First-principles data

Compound & Symmetry & Method & Average distance from the Co site to its 13 nearest neighbors [Å] \\
\hline
FeCoGeSi & P2$_{1}$, No. 4 & PBE & 2.603 \\